Calculations on an O atom (bonded to 1 In, 1 Ga and 2 Zn; 2.59 Å from the defect) at an O vacancy holding one H (charge -1; as H on metal; the missing O was bonded to 1 In, 2 Ga and 1 Zn; nearest metals Ga at 1.7 Å, Ga at 1.7 Å, Zn at 1.9 Å, In at 2.6 Å and Ga at 3.2 Å) in amorphous phase of In-Ga-Zn-O with 1:3:6 cation stoichiometry with r²SCAN (remark: not checked against measurements; a learned potential made the glass; metals trap two of the electrons, and in HSE06 such forms are almost never as stable as charge +1; without the cell's charged background, about 0.2 eV higher per unit of positive charge; with the core hole its sign may differ) yield an initial-state O 1s binding-energy shift (relative to its element's mean in the defect-free film) of -0.38 eV and an initial-state O 1s binding-energy shift (relative to the same atom without the defect) of -0.24 eV. With rev-vdW-DF2, we obtain for the reaction CHCHCCH* → C2H2* + CHC* on Mo(110) (remark: this method missed its lab check) an activation barrier from the adsorbed reactant of 0.41 eV. With r2SCAN+rVV10, we obtain for a pseudomorphic Mo overlayer on Nb(100) (2 ML film) a work function of 3.88 eV, a shortest distance from the first layer to substrate Nb of 2.86 Å, a Bader charge per atom of the first layer of -0.22 e, a magnitude of the top layer's Hirshfeld spin moment per atom of 1.03 μB and a top layer's d-band centre relative to the Fermi level of -0.06 eV. Calculations on the initial uptake of (cyclopentadienyl)tris(dimethylamido)hafnium after the inhibitor diethyl sulfide (100 Pa; a layer with a one-molecule gap in each cell wherever it stays) on bare Cu(111) vs. a-SiO2 (4.1 OH/nm²) (P_prec = 10 Pa) with transition-state theory on r2SCAN+rVV10 (no better than guessing on published processes) (remark: this method missed its lab check on sticking probabilities; first steps on ideal surfaces, not a film's selectivity; one patch of a glass that a learned potential made; the slab has a lower form; this approach missed its lab check on selectivity; uptake on Cu(111) is rough) yield a log10 of the uptake rate on Cu(111) over that on SiO2 (150 °C) of 0.0, a log10 of the uptake rate on Cu(111) over that on SiO2 (250 °C) of -4.6 and a log10 of the uptake rate on Cu(111) over that on SiO2 (350 °C) of -0.8. Calculations on MoO2Cl2 adsorbed on a full inhibitor layer of 1-octanethiol (bound by OctSH + OH* → C8H17S* + H2O; 4.5 per nm²) on amorphous Al2O3 with 7.2 OH per nm² (1.11 nm² cell, gas at 10 Pa) with transition-state theory on rev-vdW-DF2//r2SCAN+rVV10 (remark: not checked against measurements; one patch of a glass that a learned potential made; the slab has a lower form; with estimated vibrations) yield a log10 of the equilibrium fractional coverage by the intact molecule, ignoring reactions (400 °C) of -11.0. Calculations on an N atom (bonded to H and 2 Si, and to Si of the surface) of intact adsorbed SiMe3(NHSiMe3) on bare Si(100), with buckled dimers (p(2×2)) (coverage 0.85 per nm²) with r2SCAN on r2SCAN+rVV10 geometries (remark: at best metastable, as a reacted form is lower) yield a Bader charge of N (ground state) of -2.02 e, a Bader charge of N (with the core hole, counting its charge) of -1.65 e and an adsorbate's gain of Bader electrons with the core hole (which overstates the charge transfer) of 0.25. With r2SCAN+rVV10 + transition-state theory with a kT/h prefactor, we obtain for regular Ge–Ge bond near the Ge(001)/GeO2 interface (1.1 Å into the Ge from interface 1, total charge 0, reaction: Ge-Ge + H2 → Ge-H + H-Ge) (remark: one path at one site in one model; not checked against measurements) a log10 of the zero-point-corrected reverse rate per second (at 125 °C) of -4.3 and a log10 of the zero-point-corrected reverse rate per second (at 400 °C) of 3.0. With PBEsol ΔSCF on HSE06 geometries, we obtain for an In atom (bonded to 6 O at 2.13 to 2.30 Å; 1.2 Å into the amorphous InGa3Zn2O8 from the interface) in a stack of bilayer of a-Al2O3 on top of a-InGa3Zn2O8 (remark: atoms' shifts narrowly missed their lab check; one small model of the interface) a core-level In 3d binding-energy shift (relative to the mean line inside the amorphous InGa3Zn2O8) of -0.13 eV, an initial-state part of the In 3d shift (relative to the mean line inside the amorphous InGa3Zn2O8) of -0.24 eV and a final-state (screening) part of the In 3d shift (relative to the mean line inside the amorphous InGa3Zn2O8) of 0.11 eV.